First-principles data

At the r2SCAN-L level, intermetallic BaMgPd2Zn2 [P-3m1] shows an average DOS within approximately ±0.2 eV of the Fermi level of 0.431 states/eV per atom. According to TASK, W2SnS4Se2 [P3m1] has an average DOS within approximately ±0.2 eV of the Fermi level of 0.167 states/eV per atom. According to r²SCAN, the barium copper silver nitride Ba2CuAgN [P4/mmm] has an average DOS within approximately ±0.2 eV of the Fermi level of 0.521 states/eV per atom, a Drude plasma energy ħω_p averaged over directions of 3.678 eV, an in-plane Drude plasma frequency of 3.271 eV, an ωp ∥ c of 4.381 eV, a directionally averaged resistivity–mean free path product of 19.09 10⁻¹⁶ Ω m² and a basal-plane ρλ of 24.96 10⁻¹⁶ Ω m². According to PBEsol+SOC, CaRhAs [P-6m2] has an average DOS within approximately ±0.2 eV of the Fermi level of 0.759 states/eV per atom and an average vF of 4.492 10⁵ m/s.